Task: estimate the HSE06 result for AgIn2AsSe2 (I-4m2).
Answer: net magnetic moment μ 0.00 μB/atom

Task: estimate the r²SCAN+U result for triclinic MnCu23O24 (#2).
Answer: net magnetic moment μ 0.00 μB/atom

Task: estimate the r²SCAN result for hexagonal AlIrZr (#189).
Answer: net magnetic moment μ 0.00 μB/atom

Task: estimate the r²SCAN result for scheelite-type praseodymium orthoarsenate (remark: 4f moments left out).
Answer: net magnetic moment μ 0.00 μB/atom

Task: estimate the r²SCAN result for orthorhombic potassium tetrathioantimonate.
Answer: net magnetic moment μ 0.00 μB/atom

Q: What does r²SCAN+rVV10 give for langasite-type strontium tantalum gallium silicate?
A: The net magnetic moment μ is 0.00 μB/atom.

Q: What does HSEsol give for tetragonal Al2BiSe4 (#126)?
A: The net magnetic moment μ is 0.00 μB/atom.

Task: estimate the r²SCAN+rVV10 result for monoclinic Ta3O6N (#12).
Answer: net magnetic moment μ 0.00 μB/atom

Q: What does HSE06 give for cubic Nb8ScCo7Sr16O48 (#225)?
A: The net magnetic moment μ is 0.00 μB/atom.

Task: estimate the r²SCAN result for Hf4Bi3Te (Pmmn).
Answer: net magnetic moment μ 0.00 μB/atom

Q: What does r²SCAN give for double perovskite RhMgLa2O6 (remark: the magnetic order is undecided)?
A: The net magnetic moment μ is 0.10 μB/atom.

Task: estimate the r²SCAN result for orthorhombic Pt5Ba8 (#38).
Answer: net magnetic moment μ 0.00 μB/atom

Q: What does r²SCAN give for tetragonal Hg4Te3S (#121)?
A: The net magnetic moment μ is 0.00 μB/atom.

Q: What does r²SCAN give for orthorhombic Ag3Sb (#59)?
A: The net magnetic moment μ is 0.00 μB/atom.

Q: What does r²SCAN+rVV10 give for monoclinic InBi4S7 (#8)?
A: The net magnetic moment μ is 0.00 μB/atom.

Q: What does PBEsol give for tetragonal Co4LaCaAs4 (#123) (remark: the magnetic order is undecided)?
A: The net magnetic moment μ is 0.26 μB/atom.

Q: What does r²SCAN give for orthorhombic Ir5Nb3 (#65) (remark: the magnetic order is undecided)?
A: The net magnetic moment μ is 0.00 μB/atom.

Q: What does r²SCANh give for monoclinic CuAg16Ca7Se16 (#8)?
A: The net magnetic moment μ is 0.00 μB/atom.

Task: estimate the r²SCAN result for tetragonal ThBiTe (#129).
Answer: net magnetic moment μ 0.00 μB/atom

Task: estimate the r²SCAN result for tetragonal HgK2GeTe4 (#121).
Answer: net magnetic moment μ 0.00 μB/atom

Task: estimate the r²SCAN result for hexagonal Ti4InN3 (#194).
Answer: net magnetic moment μ 0.00 μB/atom

Q: What does HSE06+D3 give for tetragonal AlHg2AgSe4 (#121)?
A: The net magnetic moment μ is 0.00 μB/atom.

Q: What does r²SCAN give for triclinic Ti6PrSb7O24 (#1) (remark: 4f moments left out)?
A: The net magnetic moment μ is 0.00 μB/atom.

Task: estimate the PBEsol result for cubic HgTe (mercury(II) telluride) (#216).
Answer: net magnetic moment μ 0.00 μB/atom